DFT results

formula & space group & method & result \\
\hline
SrGaNbO5 & C2/c & r2SCAN shifted to the HSE06 gap & direct-transition absorption onset at α = 1 × 10⁴ cm⁻¹ 4.89 eV; calculated onset–gap separation (E_onset − E_gap) 0.34 eV; direct-transition absorption onset at α = 10 × 10⁴ cm⁻¹ 5.25 eV; direct-transition absorption coefficient α(589 nm) 0.00 per μm; ideal solar cell efficiency η (thickness L = 0.5 μm, direct absorption) 0.0 % \\
Zr6C4Sb & Cmcm & r²SCAN & interband imaginary permittivity ε″ at 3 eV 14; interband imaginary permittivity ε″ at 5 eV 9.5 \\
LaNiSn & P-62m & r²SCAN & D(EF) with spin-orbit interaction 0.24 per eV per atom \\
KCe2Br7 & Cmmm & r2SCAN+U shifted to the HSE06 gap & refractive index na at 589 nm 1.73; refractive index n along [010] at λ = 589 nm 1.74; refractive index at 589 nm for light polarized along c 1.70 \\
Rb4Pu3HfSe8 & R-3m, #166 & r2SCAN+rVV10 & E_f -1.7 eV atom⁻¹ \\
HfPtGa & P-62m & r²SCAN & volume-specific absorption cross-section σ_abs/V of a small sphere in H₂O (400–700 nm) 11 μm²/μm³; volume-specific absorption cross-section σ_abs/V of a small sphere in H₂O (700–1350 nm) 4.3 μm²/μm³ \\
Rb3U4O12 & R-3m & r2SCAN+U & calculated direct gap Eg^dir 1.52 eV; calculated Eg (with SOC) 1.24 eV \\
Ir2ZrIn & Pmmm, #47 & r²SCAN & Fermi-level density of states 0.24 per eV per atom \\
FeTeCl7 & P1, #1 & r2SCAN+U+rVV10 & Cl 3p-band center vs. VBM (occupied states) -1.67 eV \\
C8H5F & P2_1, #4 & r2SCAN with spin–orbit coupling & spin splitting of the valence band 0.00 meV; CB spin splitting 0.00 meV \\
Cu6CrO8 & Fm-3m & r2SCAN+U & calculated bandgap energy 0.7 eV \\
Li4TlSbO6 & C2/m, #12 & r²SCAN & electron effective mass along a direction 2° from [101] 0.28 m_e; electron effective mass along a direction 3° from [10−1] 0.40 m_e; b-axis electron effective mass 0.46 m_e \\